Computed values

amorphous ternary oxide containing indium and gallium in a mole ratio of 2 to 1, O atom (bonded to 2 In and 2 Ga; 3.58 Å from the defect) at an O vacancy holding two H (charge +2; as one H on metal and a hydroxyl; the missing O was bonded to 4 In; nearest metals In at 2.1 Å, In at 2.2 Å, In at 2.5 Å, In at 2.6 Å and Ga at 3.6 Å) by LAK on r²SCAN geometries (remark: such values missed their lab check; a learned potential made the glass) => NQCC C_Q for ¹⁷O -2.94 MHz
amorphous In-Ga-Zn oxide (In:Ga:Zn = 1:4:1), O atom (bonded to 3 Ga at 1.82 to 2.01 Å), defect-free, quenched sample 6 by HSE06 on r²SCAN geometries (remark: such values missed their lab check; a learned potential made the glass) => NQCC C_Q for ¹⁷O 3.88 MHz